DFT results

Within r²SCAN, CaSeO4 in P3_121, #152 is found to have an E_f of -1.75 eV/atom. In experiments on CaSeO4 (phase not stated), the formation enthalpy is -1120 kJ/mol.
Within r2SCAN+U, MnVO3 in Cc is found to have a B0 of 157 GPa.
BaSiBi in C2/m, #12 was studied in r²SCAN, where its net spin moment equals 0.00 μB/atom.
Sc2VTe5 in C2/m, #12 was studied in HSE06+D3, where its calculated bandgap equals 0.00 eV.